* TiCrCl6, sheet: hybrid DFT (HSE06) (remark: doubtful: the cell and its end members may not have kept one structure) mixing energy relative to isostructural CrCl₃ and TiCl₃ sheets 1.476 meV atom⁻¹